Simulation summary

1. MgGe2Te3 in Immm: r²SCAN+rVV10 shifted to the HSE06 gap refractive index along the a axis at 589 nm 5.45, refractive index nb at 589 nm 2.79, index of refraction along c at a wavelength of 589 nm 6.71
2. H4 Pu2 Se1 in No. 166: r²SCAN shifted to the HSE06 gap index of refraction at 589 nm for light polarized perpendicular to the c-axis 2.92, index of refraction along c at a wavelength of 589 nm 2.76
3. F4 H2 Pb1 in No. 70: r²SCAN shifted to the HSE06 gap with spin–orbit coupling refractive index along the a axis at 589 nm 1.63, refractive index nb at 589 nm 1.62, index of refraction along c at a wavelength of 589 nm 1.59
4. CaFe3(CO3)4 in R3: r²SCAN+U shifted to the HSE06 gap index of refraction at 589 nm for light polarized perpendicular to the c-axis 1.85, index of refraction along c at a wavelength of 589 nm 1.63
5. Bi1 O24 P6 Ta3 in No. 146: r²SCAN shifted to the HSE06 gap index of refraction at 589 nm for light polarized perpendicular to the c-axis 1.79, index of refraction along c at a wavelength of 589 nm 1.78
6. C7H2Br2FN in No. 14: r²SCAN+rVV10 shifted to the HSE06 gap n(589 nm) at 32° from the a axis 1.55, refractive index nb at 589 nm 2.04, index of refraction at 589 nm for light polarized 34° from the c-axis 2.13
7. Na4Y3NpSe8 in R-3m: r²SCAN+rVV10 shifted to the HSE06 gap index of refraction at 589 nm for light polarized perpendicular to the c-axis 2.75, index of refraction along c at a wavelength of 589 nm 2.34
8. Br5 Ge1 Mn1 Rb1 in No. 15: r²SCAN+U+rVV10 shifted to the HSE06 gap refractive index along a* (λ = 589 nm) 2.05, refractive index nb at 589 nm 2.06, index of refraction along c at a wavelength of 589 nm 2.22
9. Cu2SiS3 in Cmc21: r²SCAN shifted to the HSE06 gap refractive index along the a axis at 589 nm 2.86, refractive index nb at 589 nm 2.79, index of refraction along c at a wavelength of 589 nm 2.96
10. KCeSiSe4 in P21: r²SCAN+rVV10 shifted to the HSE06 gap refractive index (589 nm, nearly ⊥ ab plane) 2.16, refractive index nb at 589 nm 2.22, n(589 nm) at 4° from the a axis 2.26
11. I4 In1 Rb3 in No. 65: r²SCAN+rVV10 shifted to the HSE06 gap refractive index along the a axis at 589 nm 1.95, refractive index nb at 589 nm 1.96, index of refraction along c at a wavelength of 589 nm 1.96
12. C10H12Cl2N4O2Zn in No. 2: r²SCAN+rVV10 shifted to the HSE06 gap index of refraction at 589 nm for light polarized 56° from the c-axis 1.56, refractive index for 589 nm light polarised at an angle of 36° to the b-axis 1.87, index of refraction at 589 nm for light polarized 35° from the c-axis 1.90